First-principles data

formula & symmetry & case & method & remark & result \\
\hline
TiN(111), with a full layer of O in the places of the next N, after adsorbing 6.5 F per nm² & - & reaction 1/2 F2(g) → F(surface), 0.93 nm² cell & r²SCAN+rVV10 & not checked against measurements; a rebuilt layer, which a real surface needn't reach & average reaction energy from zero to this coverage -3.81 eV; mean energy change of the reaction on going from 3.2 nm⁻² to this coverage -3.46 eV \\
oxygen vacancy in amorphous In–Ga–Zn–O (In:Ga:Zn = 1:2:1) & - & 171-atom cell, configuration 4 & DD-PBE0 + transition-state theory with r²SCAN prefactors & a learned potential made the glass; not checked against measurements; corrected for the glass's own relaxation & common logarithm of the defect's effective diffusion coefficient in cm² s⁻¹, 100 °C, E$_F$ = E$_C$, trapping at charge 0 included -30.2; common logarithm of the defect's effective diffusion coefficient in cm² s⁻¹, 200 °C, E$_F$ = E$_C$, trapping at charge 0 included -24.1; common logarithm of the defect's effective diffusion coefficient in cm² s⁻¹, 300 °C, E$_F$ = E$_C$, trapping at charge 0 included -20.2; common logarithm of the defect's effective diffusion coefficient in cm² s⁻¹, 400 °C, E$_F$ = E$_C$, trapping at charge 0 included -17.3 \\
the reaction Ni(CH2CHCH2)(Cp)* → Ni(cyclo[CCHCHCHCH])(CH2CHCH2)* + H* on Ni(111) & - & - & optB88-vdW//rev-vdW-DF2 & this method puts whole depositions too far uphill & reaction energy E$_{rxn}$, non-interacting separate adsorbates -1.71 eV \\
indium gallium oxide (amorphous, 1 In per 1 Ga) & - & O atom (bonded to 2 In and 2 Ga at 1.94 to 2.25 Å), pristine, quenched model 2 & HSE06 on r²SCAN geometries & such values missed their lab check; a learned potential made the glass & ¹⁷O C_Q 2.29 MHz \\
monoclinic HfO2 & P21/c & Sr on Hf's site next to interstitial H, net spin 1 μB at charge 0 and 0 μB at charge -1 & DD-r²SCAN & one charge is never the lowest (negative U); from an extrapolated curve; such values missed their lab check & relaxation energy in charge state 0, from the equilibrium geometry of charge state -1 1.37 eV; HR factor, q = 0, starting at the q = -1 geometry 42 \\
α-Ti & P63/mmc & Cu migration by the vacancy mechanism, path: the lowest for long-range travel within one plane, on Ti's site, paired with a vacancy of Ti & RPBE & - & E$_m$ 0.76 eV \\
Pca2₁ ZrO$_2$ with 6.25% Y on cation sites, compensated by vacancies on 1.56% of O sites & - & epitaxial constraint: polar phase (001), biaxial strain -2%, orientation of lowest energy for this phase, 1 SQS, Zr$_{30}$Y$_2$O$_{63}$ & r²SCAN+rVV10 & - & average effective coordination number of Y 6.3; mean bond length around Y 2.258 angstrom; average effective coordination number of Zr 6.6; mean bond length around Zr 2.141 angstrom; average effective coordination number of O 3.4; mean bond length around O 2.145 angstrom \\
O vacancy with added H and F near the interface of amorphous Al2O3 on bixbyite In2O3(001) & - & at a depth of 0.1 Å in amorphous Al$_2$O$_3$ from interface 1 & HISS & one site in one model; a nearby site is lower; a lower state of another sort isn't counted; a lower structure may be missing; not checked against measurements & binding energy (positive if bound) relative to a free H atom and a free F atom (charge +2 before and after) 8.52 eV; binding energy (positive if bound) relative to a free H atom and a free F atom (Fermi level at the VBM of bixbyite In2O3) 8.52 eV; binding energy (positive if bound) relative to a free H atom and a free F atom (Fermi level at mid-gap of bixbyite In2O3) 8.52 eV \\
the aqueous conversion of [AlF4(H2O)2]⁻ (octahedral, singlet) to [AlF4]⁻ (tetrahedral, singlet) & - & balanced by liquid water & ωB97M-V/SMD//B3LYP-D4 with 12 explicit outer waters and a learned potential's vibrations & not checked against measurements; unsure by about 10 kJ/mol & standard Gibbs energy difference (products − reactants) at 25 °C 44.0 kJ mol⁻¹ \\
Ga1 In1 O4 Zn1 & P2/m, monoclinic & Li$_{Zn}$–F$_{O}$ center, Ga and Zn ordered in rows, charge +1, spin 1/2, on the O site with 3 In and 1 Zn at a mean 2.12 Å, about Cs symmetry, nucleus: O with 1 Ga at 1.93 Å and 3 In at 2.20 to 2.29 Å, 2.73 Å from the atom with the most spin, mean of 2 alike & DFT-HSE06 & - & integrated p spin density inside the atomic PAW sphere 0.036 electrons \\
non-crystalline SiO$_2$ with 4.1 surface OH groups per square nanometer & - & (1,3-cyclohexadiene)(p-cymene)ruthenium adsorbed on a full inhibitor layer of acetic acid (bound by AcOH + OH* → C2H3O2* + H2O; 3.4 per nm²), less one molecule per cell,, 1.45 nm² surface unit cell & transition-state theory on r²SCAN+rVV10 & not checked against measurements; one patch of a glass that a learned potential made; the slab has a lower form; with estimated vibrations & Arrhenius desorption activation energy of the intact molecule at 250 °C 0.81 eV; log10 of the pre-exponential for desorption of the adsorbed molecule without reaction, in s⁻¹, at 250 °C 18.9; log10 of the rate constant for non-dissociative desorption in s⁻¹ at 150 °C 9.2; log10 of the rate constant for non-dissociative desorption in s⁻¹ at 250 °C 11.1; log10 of the rate constant for non-dissociative desorption in s⁻¹ at 350 °C 12.3 \\
Si(100)-(2×1), with one Cl on each dimer atom & - & etch step (*Si)2(*SiCl)SiCl + Br2(g) → (*Si)2SiBrCl + *SiBrCl (Br2 breaking the Si-Si dimer bond), 1.18 nm² cell & HSE06-D3(BJ)//r²SCAN+rVV10 & r2SCAN+rVV10 missed its lab check on barriers; a lower path may exist & energy barrier from the adsorbed reactants to the transition state 0.76 eV; TS energy relative to isolated reactants 0.50 eV; overall forward barrier (maximum energy rise between any two states in reaction order) 0.76 eV \\
clean (0001)-oriented α-Al$_2$O$_3$ surface & - & surface Al atom (bonded to 3 O, and to Ru of the adsorbate; 0.5 Å above the adsorbate-free surface's top heavy atom) beside intact adsorbed RuCp2, adsorbed at an areal density of 0.73/nm² & PBEsol ΔSCF on r²SCAN+rVV10 geometries & its lab check passed, but had no case like this & Al 2p3/2 CLS relative to the substrate component -0.32 eV \\
a free-standing (011) film of 8 cation layers cut from polar orthorhombic (Pca21) ZrO2 & - & polar axis c, with 1 HCl taken up on each face per 38 Å² cell & r²SCAN+rVV10 & not checked against measurements; it may have no barrier to the lower form; only metastable & cation-plane spacing d(7–8), numbered inwards from the face at the positive end of the polarisation 1.588 angstrom \\
amorphous In-Zn oxide (In:Zn = 1:3) & - & O atom (bonded to 1 In and 3 Zn; to 1 In and 4 Zn without the defect; 3.30 Å from the defect) at an O vacancy holding two H (charge +2; as one H on metal and a hydroxyl; the missing O was bonded to 1 In and 3 Zn; nearest metals Zn at 1.9 Å, Zn at 1.9 Å, In at 2.4 Å, Zn at 2.5 Å and Zn at 3.0 Å) & HSE06 on r²SCAN geometries & such values missed their lab check; a learned potential made the glass & ¹⁷O C_Q 2.11 MHz \\
the gas-phase reaction InH2(tBu) → InH3 + Me2C=CH2 & - & - & transition-state theory on PBE0-D3(BJ) & not checked against measurements & log10[k∞(200 °C)/s⁻¹] -3.7; log10[k∞(300 °C)/s⁻¹] -0.8; log10[k∞(400 °C)/s⁻¹] 1.2 \\